compound & system & theory & remark & Bader charge of the reacting Ru atom at the transition state [e] & Bader charge of the reacting C atom at the transition state [e] & Bader charge of the reacting H atom at the transition state [e] \\
\hline
pristine Ru(0001) & reaction Hf(NMe2)4 → C8H23HfN4* + H* (by C-H scission; Hf(NMe2)4 = tetrakis(dimethylamido)hafnium) at a full inhibitor layer of methanethiol (bound by MeSH → CH3S* + ½ H2; 6.3 per nm²), less one molecule per cell,, in-plane cell area 1.57 nm² & r2SCAN+rVV10 & the inhibitors move aside, over an unknown barrier & 0.09 & 0.27 & -0.07 \\